PBEsol+SOC gives tetragonal FeNi₉Zn₂ [P4/mmm, #123] a near-Fermi-level density of states (DOS, window half-width ≈ 0.4 eV) of 1.086 states/eV per atom, a maximum local spin moment of 2.695 Bohr magnetons and a maximum magnitude of the site-projected orbital moment of 0.052 Bohr magnetons.
hybrid DFT (HSE06) predicts that monoclinic NbZrPt₂S₈ [C2/m, #12] has a near-Fermi-level density of states (DOS, window half-width ≈ 0.4 eV) of 0.186 states/eV per atom.
DFT (r2SCAN) gives rhombohedral TaWMoN₃ [R3, #146] (ε_[0001] = +1.5%, uniaxial) a near-Fermi-level density of states (DOS, window half-width ≈ 0.4 eV) of 0.417 states/eV per atom, a strain energy E_s of 4.705 meV atom⁻¹ and a σ (uniaxial, tension positive) of 9.896 GPa.
DFT-PBEsol predicts that NbWFe2Co8 [P-4m2] (+1.5% biaxial strain in the (100) plane) has a near-Fermi-level density of states (DOS, window half-width ≈ 0.4 eV) of 1.312 states/eV per atom, a spin polarization near the Fermi level of -50.53 %, a maximum local spin moment of 2.650 Bohr magnetons, a strain energy E_s of 6.471 meV atom⁻¹ and an average in-plane stress (tensile positive) of 5.948 GPa.